Calculated properties

HSE run on CrY₂Na₃O₆ in C2/m finished: magnitude of the largest Cr magnetic moment within atomic spheres = 2.54 μB